First-principles data

formula, symmetry, method, CIELAB lightness L*, color coordinate a*, "CIELAB b* (+ yellow, − blue)", colour coordinate C* (CIELAB)
tetragonal SrYMgIn intermetallic, P4mm, r2SCAN, 79, 1, 1, 1